crystal	symmetry	functional	net magnetic moment μ [μB/atom]
MnPtNi4	No. 10	rev-vdW-DF2	1.01